Ca4ZnO5 (#79); DD-r2SCANH with spin-orbit coupling; minimum direct energy gap less the fundamental gap with the dielectric-dependent hybrid DD-r²SCANH: 0.05 eV
Cd5ZnO6 (#12), Cu_i; a hydrogen-like model (on r2SCAN's band mass) (remark: a hydrogen-like estimate); depth of the defect donor level from the conduction band edge (HSE06 hybrid functional): 0.00 eV
VMo (#65); DFT (r2SCAN); bulk modulus K: 234 GPa
RhGe (#62); DFT (r2SCAN); G: 66 GPa; modulus of elasticity in tension: 175 GPa
SnC6P2H18Cl4 (P21/c); DD-r2SCANH with spin-orbit coupling; calculated electronic band gap: 6.08 eV
KErTe2 (R-3m), (10-17) surface; r2SCAN+rVV10; surface energy per unit area: 0.47 J/m²
Ti2NbAl (#63), (001) slab; DFT (r2SCAN); non-dissociative NH3 adsorption energy with the r2SCAN functional: -1.06 eV
Mg3Al2 (#213), (100) slab; DFT (r2SCAN); surface energy per unit area: 0.85 J/m²
V4SiSb2 (I4/mcm); DFT (r2SCAN); mean atomic volume: 16.9 Å3/atom
beta-Y2Si2O7 (C2/m); an optimally tuned hybrid (PBE-based); tuned percentage of short-range HF exchange: 33.1 %; spread Ω of the Wannier function used in the optimal tuning: 0.95 Å²
Tb16WP15 (#229); DFT (PBEsol); ΔHf: -1.38 eV per atom
Nd2ZnSi3 (#191), N_i; DFT (r2SCAN) (remark: 4f moments left out); binding energy of an extra nitrogen atom to the host lattice: -0.31 eV; effective volume of one added nitrogen atom: 15.6 Å^3; total magnetic moment of the cell with one extra N atom relative to the pristine cell: 0.00 Bohr magnetons
Mg6Ni (P-1), (1-20) surface, no spin; DFT (r2SCAN); surface energy per unit area: 0.77 J/m²
PrMnSi (P4/nmm); DFT (r2SCAN); elongation of the equilibrium morphology: 1; equilibrium crystal shape (ECS) flatness: 1.58; dominant facet family's share of the equilibrium crystal shape (ECS) area: 34 %; Wulff-averaged surface energy: 1.12 J/m²; formation energy E_f of 5 nm NPs: -0.400 eV per atom; sphericity Ψ of the equilibrium particle shape: 0.89
clinoenstatite-type MgGeO3; r2SCAN+rVV10; ΔHf: -2.41 eV per atom; vs experiment: MgGeO3 (phase not stated): formation enthalpy = -1208.3 kJ/mol, or -2.5046 eV/atom (298 K)
wurtzite-derived BeSiN2, no spin; DFT (r2SCAN); ΔHf: -1.40 eV per atom
BaY2Te4 (Pnma), neutral Te vacancy, Te-rich; r2SCAN+rVV10; formation enthalpy: 3.95 eV
4H-SiC (#186), Sn_Si; the study of a defect (r2SCAN, against HSE06's band edges); defect formation energy for a midgap Fermi level, minimized over the allowed atomic chemical potentials: 2.45 eV; defect formation energy at mid-gap on the lowest-energy site under the most favorable growth conditions: 2.45 eV
Er2CI2 (P-3m1); hybrid DFT (HSE06); mean atomic volume: 28.5 Å3/atom
TmAuW2O8 (#13); DFT (r2SCAN); G: 31 GPa; modulus of elasticity in tension: 82 GPa
GdAg2 (#139); DFT (r2SCAN); max. atomic moment: 7.14 Bohr magnetons; magnetisation μ0M: 0.00 T; absolute spin polarisation at the Fermi level: 0.00 %; energy by which FM order is favored over the best competing order: -14 meV per magnetic atom
Ba2YCoO5 (#14); DFT (r2SCAN); total magnetic moment per atom: 0.00 Bohr magnetons per atom
Ca3AsP (#14); r2SCAN+rVV10; bulk modulus K: 45 GPa
Pt9Zn2Sb (#123); DFT (r2SCAN); mean atomic volume: 15.4 Å3/atom